First-principles data

r²SCAN predicts that chalcopyrite CuBSe2 in I-42d (at 600 K) has a cubic forces at classical thermal displacements percent of harmonic of 24, a four phonon percent of heat carrying phonons scattering of 13 and a tunnelling percent of conductivity of 7. r²SCAN gives melilite-type Gd₂Be₂GeO₇ (600 K) a cubic forces at classical thermal displacements percent of harmonic of 22, a four phonon percent of heat carrying phonons scattering of 10 and a tunnelling percent of conductivity of 20. r²SCAN predicts that ordered Cd₀.₅Zn₀.₅S in P4̄m2 (600 K) has a cubic forces at classical thermal displacements percent of harmonic of 30, a four phonon percent of heat carrying phonons scattering of 36 and a tunnelling percent of conductivity of 2. r2SCAN+rVV10 gives monoclinic GeAs in C2/m (at 600 K) a cubic forces at classical thermal displacements percent of harmonic of 21, a four phonon percent of heat carrying phonons scattering of 13 and a tunnelling percent of conductivity of 1. r2SCAN+rVV10 gives ordered Ba₀.₅Sr₀.₅As in P6̄2m (300 K) a cubic forces at classical thermal displacements percent of harmonic of 22, a four phonon percent of heat carrying phonons scattering of 7 and a tunnelling percent of conductivity of 5. r²SCAN gives Pd₂ZrO₆ in P3̄1m (600 K) a cubic forces at classical thermal displacements percent of harmonic of 19, a four phonon percent of heat carrying phonons scattering of 7 and a tunnelling percent of conductivity of 3. r²SCAN predicts that GdBiO₄ in C2/c (300 K) has a cubic forces at classical thermal displacements percent of harmonic of 16, a four phonon percent of heat carrying phonons scattering of 5 and a tunnelling percent of conductivity of 7. r²SCAN gives La₃CoInS₇ in P6₃ (300 K) a cubic forces at classical thermal displacements percent of harmonic of 18, a four phonon percent of heat carrying phonons scattering of 8 and a tunnelling percent of conductivity of 22. r²SCAN gives BaSr2Y6O12 in P-6 (at 300 K) a cubic forces at classical thermal displacements percent of harmonic of 16, a four phonon percent of heat carrying phonons scattering of 8 and a tunnelling percent of conductivity of 19. r²SCAN predicts that SrZrSi2O7 in C2 (at 600 K) has a cubic forces at classical thermal displacements percent of harmonic of 19, a four phonon percent of heat carrying phonons scattering of 22 and a tunnelling percent of conductivity of 28. r2SCAN+rVV10 gives ordered Sc₂Te₂.₅S₀.₅ in C2/m (600 K) a cubic forces at classical thermal displacements percent of harmonic of 28, a four phonon percent of heat carrying phonons scattering of 13 and a tunnelling percent of conductivity of 13. r²SCAN predicts that Ca₂BiO₂(AsO₄) in Cmc2₁ (600 K) has a cubic forces at classical thermal displacements percent of harmonic of 22, a four phonon percent of heat carrying phonons scattering of 21 and a tunnelling percent of conductivity of 44.